DFT results

Fe2CoIr(1 1 0) surface in Fm-3m, slab: large by the study of adsorption in BEEF-vdW (on RPBE's structures) => BEEF-vdW ensemble uncertainty in the N adsorption energy 0.31 eV, BEEF-vdW ensemble uncertainty in the O adsorption energy 0.24 eV, σ_BEEF-vdW(ΔE_ads(N) − ΔE_ads(O)) 0.22 eV
CoNb11As4Te12(0 0 1) surface in Pm, slab: large by the study of adsorption in BEEF-vdW (on RPBE's structures) => BEEF-vdW ensemble uncertainty in the N adsorption energy 0.19 eV